Calculated properties

When Al on Hf's site in a stack of amorphous HfO2 between TiN(001) electrodes with 5.2 more O per nm² (3.1 Å from the electrode's outer plane at interface 1, in the amorphous HfO2, at a site bonded to 1 N + 7 O, 8.6×10¹³ per cm²) is calculated with HSE (remark: one site in one model; the defect moves or rebonds away from this site), the Bader charge transfer from defect to electrode, in electrons gained by the electrode is -0.29 and the atoms-in-molecules (AIM) net charge on the aluminum atom is 2.59 e.